Computed values

Calculations on Pt<sub>8</sub>PdY<sub>3</sub> [R3m, #160] with DFT (r2SCAN) yield a CIELAB lightness of 81, a color coordinate a* of -1, a b* of 0.00 and a C*<sub>ab</sub> of 1.

Calculations on Ba4Sn5Ge2 [P2/m] with DFT (r2SCAN) yield a CIELAB lightness of 73, a color coordinate a* of 1, a b* of 0.00 and a C*<sub>ab</sub> of 1.

With DFT (r2SCAN), we obtain for GaY<sub>6</sub>S<sub>4</sub> [Cmcm, #63] a CIELAB lightness of 77, a color coordinate a* of -1, a b* of 15 and a C*<sub>ab</sub> of 15.

Calculations on Cu<sub>3</sub>Ca<sub>2</sub>Si [R-3m, #166] with DFT (r2SCAN) yield a CIELAB lightness of 87, a color coordinate a* of -2, a b* of 13 and a C*<sub>ab</sub> of 13.

Calculations on ScRuRh2B [P4/mmm] with DFT (r2SCAN) yield a CIELAB lightness of 77, a color coordinate a* of 0.00, a b* of -6 and a C*<sub>ab</sub> of 6.

Calculations on PtIr<sub>2</sub>Rh<sub>6</sub> [C2/m, #12] with DFT (r2SCAN) yield a CIELAB lightness of 92, a color coordinate a* of -1, a b* of 3 and a C*<sub>ab</sub> of 3.

With DFT (r2SCAN), we obtain for Al<sub>4</sub>TaSc [F-43m, #216] a CIELAB lightness of 82, a color coordinate a* of -1, a b* of 2 and a C*<sub>ab</sub> of 2.

With r²SCAN+rVV10, we obtain for LaYSb [P4/nmm] a CIELAB lightness of 67, a color coordinate a* of 3, a b* of 2 and a C*<sub>ab</sub> of 3.

With DFT (r2SCAN), we obtain for Al<sub>6</sub>GaCu [P4/mmm, #123] a CIELAB lightness of 93, a color coordinate a* of 0.00, a b* of -1 and a C*<sub>ab</sub> of 1.

With DFT (r2SCAN), we obtain for LaAuGaAl2 [Imm2] a CIELAB lightness of 80, a color coordinate a* of 0.00, a b* of 4 and a C*<sub>ab</sub> of 4.

With DFT (r2SCAN), we obtain for Zr2Mn2In [Cmmm] a CIELAB lightness of 79, a color coordinate a* of 0.00, a b* of 2 and a C*<sub>ab</sub> of 2.

Calculations on Pd<sub>3</sub>Ge<sub>2</sub> [Cmcm, #63] with DFT (r2SCAN) yield a CIELAB lightness of 80, a color coordinate a* of 0.00, a b* of 4 and a C*<sub>ab</sub> of 4.

With DFT (r2SCAN), we obtain for Zn<sub>2</sub>Ni<sub>2</sub>Sr [I4/mmm, #139] a CIELAB lightness of 82, a color coordinate a* of 2, a b* of 0.00 and a C*<sub>ab</sub> of 2.

Calculations on Y3RuGa3Si2 [P-62m] with DFT (r2SCAN) yield a CIELAB lightness of 74, a color coordinate a* of 4, a b* of -7 and a C*<sub>ab</sub> of 8.

Calculations on RuW<sub>2</sub>B<sub>2</sub> [Immm, #71] with DFT (r2SCAN) yield a CIELAB lightness of 82, a color coordinate a* of -1, a b* of 2 and a C*<sub>ab</sub> of 2.

Calculations on PtPdSi [Pnma, #62] with DFT (r2SCAN) yield a CIELAB lightness of 78, a color coordinate a* of 1, a b* of 7 and a C*<sub>ab</sub> of 7.

Calculations on AuIrLaGe<sub>2</sub> [P4/nmm, #129] with DFT (r2SCAN) yield a CIELAB lightness of 73, a color coordinate a* of 4, a b* of 5 and a C*<sub>ab</sub> of 6.

Calculations on Ga<sub>3</sub>Ag<sub>2</sub>Sc<sub>3</sub> [Cmcm, #63] with DFT (r2SCAN) yield a CIELAB lightness of 75, a color coordinate a* of 1, a b* of 4 and a C*<sub>ab</sub> of 4.

With r²SCAN+rVV10, we obtain for Ca2La4As3N2 [I4/mmm] a CIELAB lightness of 62, a color coordinate a* of 2, a b* of -5 and a C*<sub>ab</sub> of 6.

With DFT (r2SCAN), we obtain for LaPt4ZnAl2 [R-3m] a CIELAB lightness of 85, a color coordinate a* of -2, a b* of 12 and a C*<sub>ab</sub> of 12.

Calculations on Al<sub>2</sub>Co<sub>3</sub>Mg [P4/mmm, #123] with DFT (r2SCAN) yield a CIELAB lightness of 78, a color coordinate a* of -2, a b* of 5 and a C*<sub>ab</sub> of 5.

Calculations on CoHfBC [P4/nmm, #129] with DFT (r2SCAN) yield a CIELAB lightness of 77, a color coordinate a* of 1, a b* of 5 and a C*<sub>ab</sub> of 5.

With DFT (r2SCAN), we obtain for Sn<sub>3</sub>InAu<sub>4</sub>Ba<sub>2</sub> [P-4m2, #115] a CIELAB lightness of 79, a color coordinate a* of 3, a b* of 4 and a C*<sub>ab</sub> of 5.

Calculations on La2Zn3Ge4 [Cmce] with DFT (r2SCAN) yield a CIELAB lightness of 81, a color coordinate a* of 1, a b* of -1 and a C*<sub>ab</sub> of 1.